First-principles data

Calculations on the point defect Si_i^{0} in Zr3Ni4Si4 (#71) (supercell size: 33 atoms) with GGA-PBEsol yield a density of states within about 0.4 eV of the Fermi level of 0.438 states/eV per atom.
With r2SCAN meta-GGA, we obtain for Hg substituting for Al in Ca4Zn2Al (R-3m) (1 in 4) a density of states within about 0.4 eV of the Fermi level of 0.630 states/eV per atom.
Calculations on the point defect v_Mg^{0} (next to 8 Mg, 2 Sc and 2 Zr) in Mg3ScZr2 (#12) (supercell size: 36 atoms) with r2SCAN meta-GGA yield a density of states within about 0.4 eV of the Fermi level of 0.899 states/eV per atom.
Calculations on the point defect v_Sc^{0} (next to 2 C, 2 N and 2 O) in Sc4CNO2 (#139) (supercell size: 40 atoms) with GGA-PBEsol yield a density of states within about 0.4 eV of the Fermi level of 0.176 states/eV per atom.